{"compound": "gaseous Fe(iPr-amd)2", "system": "name: bis(N,N'-diisopropylacetamidinato)iron", "method": "ωB97X-D3(BJ)", "net Hirshfeld charge on the Fe atom [e]": 0.36, "Hirshfeld charge on each N,N'-diisopropylacetamidinato ligand [e]": -0.18, "Hirshfeld spin density on Fe": 3.64, "Hirshfeld spin population on each N,N'-diisopropylacetamidinato ligand": 0.18}